Computed values

tetragonal PdS was studied in PBE0, where its calculated band-gap energy equals 1.5 eV. In experiments on PdS (P42/m), the band gap is 1.6 eV (approximate, n-type).